Computed values

Formula & Space group & Case & Theory & r$_{min}$(Ge–Sb), charge state q = -2 [angstrom] & Δr(Ge) from the lattice site, q = -2 [angstrom] \\
\hline
rhombohedral antimony tritelluride & R-3m & Ge dopant on a Te site, 6c Wyckoff site, 3 Sb neighbors, mean distance 3.00 Å & HSE06 hybrid DFT & 2.78 & 0.29 \\